Calculated properties

monoclinic Ti₄B₂O₁₁ [P2/c] | r2SCAN meta-GGA | shear modulus 78 GPa | tensile modulus 201 GPa
Ca3Pd4Pb13 [Pm-3n] | r2SCAN meta-GGA | formation energy from the elements -0.4 eV atom⁻¹
cubic FeCsO₂ [P2₁3] | GGA-PBEsol | V/N 18 Å3/atom
orthorhombic Ru₃Ti₂Zr [Cmmm] | r2SCAN meta-GGA | formation energy from the elements -0.8 eV atom⁻¹
monoclinic In₂Se₅ [C2] | HSE06 hybrid DFT | computed E_g (direct) 2.01 eV | bandgap calculated with spin–orbit coupling (SOC) 1.83 eV
CuGa2O2(PO4) [C2/c], gap: HSE06, wavelength: 589, thickness: 500 | r2SCAN with independent particles and HSE06's gap, where absorption reaches 1 per μm (remark: 1.75 eV above the gap) | photon energy at α = 1 × 10⁴ cm⁻¹ 4.94 eV
tetragonal Al₂SeO₆ [P4₂/mnm], interstitial fluorine atom (Fᵢ) | the study of a defect (r2SCAN, against HSE06's band edges) | E_f(defect) at E_F = (E_V + E_C)/2 for the most favorable chemical potentials 4.85 eV | F_i formation energy (E_F at midgap, elemental F reference) 2.33 eV
Mg3NiO4 [Pm-3m] | r2SCAN+U+rVV10, without spin-orbit coupling, averaged at 300 K, over all directions | average hole effective mass 1.64 m₀